At the transition-state theory on r2SCAN+rVV10 level, the reaction Si-H* + CoCp2 → Si-Co(C5H5)* + CpH (ligand exchange on a hydrogen-ended surface) on Si(100)-(2×1), with one H on each dimer atom (1.18 nm² cell) (remark: not checked against measurements; a spin crossing wasn't calculated; the products lie above the transition state) shows a log10 of the rate constant of crossing the barrier in s⁻¹ (from the adsorbed state, 100 °C) of -4.9, a log10 of the rate constant of crossing the barrier in s⁻¹ (from the adsorbed state, 200 °C) of -1.1, a log10 of the rate constant of crossing the barrier in s⁻¹ (from the adsorbed state, 300 °C) of 1.4 and a log10 of the rate constant of crossing the barrier in s⁻¹ (from the adsorbed state, 400 °C) of 3.2.